Computed values

At the PBE0-D3(BJ)//ωB97X-D3(BJ) level, the gas-phase dissociative ionization e⁻ + Hf(CH2Ph)Cl3 → HfCl3 + CH2Ph⁺ + 2 e⁻ (remark: not checked against measurements) shows a thermochemical threshold energy at 0 K of 10.20 eV. At the r²SCAN level, a Zn atom (bonded to 4 O at 1.94 to 2.02 Å) in amorphous Ga-Zn oxide (Ga:Zn = 1:5) (defect-free, quenched sample 1) (remark: such values missed their lab check; a learned potential made the glass) shows a quadrupole coupling C_Q of ⁶⁷Zn of -13.0 MHz and a field-gradient asymmetry η of 0.87. According to PBEsol on HSE06 geometries, the model's 5 O atoms bonded to two Hf and one Si in the amorphous HfO2 in a stack of HfO2 layer on the (001) surface of silicon (remark: atoms' shifts narrowly missed their lab check; one small model of the interface) has a mean initial-state O 1s binding-energy shift (relative to the mean line inside the amorphous HfO2) of 0.64 eV, a lowest initial-state O 1s binding-energy shift (relative to the mean line inside the amorphous HfO2) of 0.30 eV and a highest initial-state O 1s binding-energy shift (relative to the mean line inside the amorphous HfO2) of 0.83 eV. According to B3LYP-D4/C-PCM, TS2 of aqueous Si-N scission by HF2⁻ (silicon nitride modeled as the cluster Si(NHSiH3)2F-NHSiH3) (3 further explicit waters, etchant at 1 mol/L, associative path; at this point: 2 H transfers) has a Si-N distance (bond to the leaving group) of 1.818 Å and a magnitude of the imaginary frequency of 1003 cm-1. According to ωB97M-V/C-PCM//B3LYP-D4, the aqueous cleavage of the Si-H bond of SiH2(SiH3)-H (a cluster model of silicon) by HF (3 further explicit waters, etchant at 1 mol/L, direct path with no adduct) (remark: this method missed its lab check) has a Gibbs energy of the reactant complex relative to the separated reactants (25 °C) of 33.9 kJ/mol, a Gibbs energy of the transition state relative to the separated reactants (Si-F forms, Si-H breaks and 4 H transfers, 25 °C) of 96.3 kJ/mol and a Gibbs energy of the product complex relative to the separated reactants (25 °C) of -41.0 kJ/mol. At the r2SCAN+rVV10 on rev-vdW-DF2 geometries level, an ordered monolayer of the carboxylic acid C7H6O2 (R-COOH → RCOO* + ½ H2, R = phenyl) on bare Mo(110) (4.09 molecules per nm², 2 per cell) (remark: not checked against measurements) shows a work function of the uncoated surface of 4.77 eV. According to transition-state theory with Eckart tunneling on PW6B95-D3(BJ)//ωB97X-D3(BJ), the gas-phase ligand exchange WF6 + Al(C2H5)3 → W(C2H5)F5 + Al(C2H5)2F (remark: not checked against measurements) has a log10 of the rate constant in cm³ molecule⁻¹ s⁻¹ (100 °C, high-pressure limit) of -16.9, a log10 of the rate constant in cm³ molecule⁻¹ s⁻¹ (200 °C, high-pressure limit) of -16.5, a log10 of the rate constant in cm³ molecule⁻¹ s⁻¹ (300 °C, high-pressure limit) of -16.3 and a log10 of the rate constant in cm³ molecule⁻¹ s⁻¹ (400 °C, high-pressure limit) of -16.0. According to r²SCAN, an extra La atom in organosilicate glass (SiCOH) with one methyl group to three Si (Fermi level at mid-gap) (remark: not checked against measurements; the glass is a bond-switching model; a higher charge may be more stable) has a most stable charge state of 1 e. According to r²SCAN, a Ga atom (bonded to 4 O at 1.80 to 1.89 Å) (the higher in coupling of 2 such) in amorphous indium-gallium oxide (2:1 In:Ga) (defect-free, quenched sample 1) (remark: such values missed their lab check; a learned potential made the glass) has a quadrupole coupling C_Q of ⁷¹Ga of 19.0 MHz and a field-gradient asymmetry η of 0.87. At the PBE0-D3(BJ)/SMD//B3LYP-D4 with 12 explicit outer waters level, the reaction [In(H2O)6]³⁺ + CH3S⁻ ⇌ [In(CH3S)(H2O)5]²⁺ + H2O in aqueous solution (ligand, in any protonation state: methanethiolate) (remark: the same calculation in ωB97M-V/SMD missed its lab check; the method's mean absolute error on like measurements is 2.2 log units; a structure keeps a stray imaginary mode) shows a log10 of the binding constant at 25 °C of 11.7. According to r2SCAN with HSE06 band edges, Al on Sc's site in cubic Sc2O3 in Ia-3 (on the 8a site with 6 O neighbours at a mean 2.12 Å) has a highest stable charge of 1 e and a lowest stable charge of 0.00 e. According to ωB97M-V//r2SCAN+rVV10, adsorbed GeH4 on alpha-cristobalite SiO2(101), 4.9 single SiOH/nm² (coverage 0.61 per nm², intact) (remark: the same calculation in r2SCAN+rVV10 missed its lab check) has an adsorption energy (negative if bound) of -0.23 eV. According to RPBE//r2SCAN+rVV10, the reaction ethanedithiol → C2H5S2* + H* (by S-H scission, on the surface's metal atoms; ethanedithiol = 1,2-ethanedithiol) on clean TiN(100) (1.16 nm² cell) (remark: not checked against measurements) has a reaction energy (from the separated reactants to the adsorbed products) of -0.14 eV. At the LAK ΔSCF on r2SCAN geometries level, an In atom (neighbours O at 2.15, 2.17, 2.18, 2.18, 2.22 and 2.22 Å; nearest metal In at 3.14 Å; 2.91 Å from the defect) at interstitial H (charge +1; as a hydroxyl; nearest metals In at 2.5 Å, In at 2.6 Å, In at 2.8 Å, In at 2.9 Å and In at 2.9 Å) in amorphous multicomponent oxide with In, Ga and Zn cations in a mole ratio of 10:1:1 (remark: not checked against measurements; a learned potential made the glass; the structure isn't a minimum in HSE06; includes a lasting rearrangement of the glass; without the cell's charged background, about 0.2 eV higher per unit of positive charge) shows a core-level In 3d binding-energy shift (relative to its element's mean in the defect-free film) of -0.31 eV. At the RPBE//r2SCAN+rVV10 level, the reaction N(surface) + 3 HF(g) → 3 F(surface) + NH3(g) on initially bare β-Si3N4(10-10), after replacing 0.8 N per nm² by 3 F each (1.32 nm² cell) (remark: not checked against measurements; a rebuilt layer, which a real surface needn't reach) shows a mean reaction energy (from zero up to this coverage) of -8.57 eV. According to r2SCAN+rVV10, the reaction C4H9S* + H* → BuSH at a full inhibitor layer of butanethiol (bound by BuSH + OH* → C4H9S* + H2O; 2.7 per nm²) on amorphous TiO2 with 4.1×10¹⁴ OH/cm² (1.46 nm² cell) (remark: one patch of a glass that a learned potential made; the reference surface relaxed to a lower form) has a H-S distance at the transition state (a bond that the reaction forms) of 1.81 Å, a O-H distance at the transition state (a bond that the reaction breaks) of 1.10 Å, a S-Ti distance at the transition state (a bond that the reaction breaks) of 2.56 Å, a lower bound on the transition state's imaginary frequency of 355 cm-1 and a zero-point correction to the activation barrier of -0.13 eV.